Computed values

cubic KBe4P3 in P-43m, (110) surface / r²SCAN / γ_surf: 0.5 J/m2
hexagonal ThFe2 in P6_3/mmc, (10-10) surface / r²SCAN / γ_surf: 1.4 J/m2
monoclinic K3BSe3 in P2_1/m, (100) surface / r²SCAN+rVV10 / γ_surf: 0.3 J/m2
orthorhombic chromium monoboride, (130) surface / r²SCAN / γ_surf: 3.2 J/m2